First-principles data

crystal	space group	system	method	work function [eV]
AuPtBa₂As₂	P6̄m2	(112̄0)-oriented surface, 6.7 Å thick	GGA-PBE	3.37
Na3N	P6/mmm	(11-20) surface, 4.4 Å film	RPBE+D3	2.19
Ni2CuSn	Ama2	(100) surface, 8.5 Å film	r²SCAN	4.74
SnKAs	P6₃mc	(101̄0)-oriented surface, 10.7 Å thick	r²SCAN	3.07